Calculated properties

Crystal, Space group, Theory, Energy of formation [eV per atom]
sodium cobalt aluminum oxide (Na₂CoAlO₄), "Pc, monoclinic", DFT-r2SCAN, -2.08
TiTa2N3, R-3m, DFT-r2SCAN, -1.48
Al9P, Pmm2, DFT-r2SCAN, -0.04
Sr₄ON₂, "P1̄, triclinic", DFT-r2SCAN, -1.27
indium aluminum tin nitride (InAlSn₃N₄), "Pm, monoclinic", r2SCAN+rVV10, -0.33
Cu₂Sn₃SiN₄, "Cm, monoclinic", r2SCAN+rVV10, -0.21
aluminum boride (Al₃B), "P2/m, monoclinic", DFT-r2SCAN, 0.02
Ti3RuGa2Ge3, Amm2, DFT-r2SCAN, -0.39